Computed values

At the DFT-PBEsol level, fluorine incorporated on the carbon sublattice in 4H-carborundum (4H polytype, hexagonal (h) C site, neutral, 1 unpaired electron, F relaxed off the site) (remark: from a small supercell, whose images affect the defect strongly; rough, as an atom is too loosely held to be harmonic) shows a stretching force constant between F and Si (the nearest Si among the neighbors of F and of its starting site) of 8.5 eV/Å², a stretching force constant between F and Si (the 2nd nearest Si among the neighbors of F and of its starting site) of -2.2 eV/Å² and a stretching force constant between F and Si (the 3rd to 4th nearest Si among the neighbors of F and of its starting site) of 1.7 eV/Å².